DFT results

| Formula | Case | Method | Breaking O-C bond distance at the TS [Å] | Magnitude of the TS imaginary frequency with the slab atoms held fixed [cm-1] | net Bader charge of the adsorbate at the transition state [e] | ZPE correction to the forward barrier [eV] |
|---|---|---|---|---|---|---|
| the reaction HCOOH* → CHOH* + O* on Mo(110) precovered with 2.7 CH2CHCH2 per nm² | 1.12 nm² cell | rev-vdW-DF2 | 1.92 | 357 | -1.19 | -0.05 |